| Formula | Symmetry | Functional | Result |
|---|---|---|---|
| Zr4VNi4P4 | I4/m, no. 87 | DFT (r2SCAN) | Bader partial charge averaged over Zr sites 1.48 e; Bader partial charge averaged over V sites 0.41 e; Bader partial charge averaged over Ni sites -0.14 e; Bader partial charge averaged over P sites -1.45 e |
| LaPd2Al5 | Immm, no. 71 | DFT (r2SCAN) | Bader partial charge averaged over La sites 1.50 e; Bader partial charge averaged over Pd sites -3.49 e; Bader partial charge averaged over Al sites 1.10 e |
| KLiAg2Cl6 | P1, no. 1 | r2SCAN+rVV10 | Bader partial charge averaged over K sites 0.88 e; Bader partial charge averaged over Li sites 0.92 e; Bader partial charge averaged over Ag sites 0.82 e; Bader partial charge averaged over Cl sites -0.57 e |
| U2MnCo3Si4 | P-4m2, no. 115 | DFT (r2SCAN) | Bader partial charge averaged over U sites 1.56 e; Bader partial charge averaged over Mn sites 0.24 e; Bader partial charge averaged over Co sites -0.81 e; Bader partial charge averaged over Si sites -0.23 e |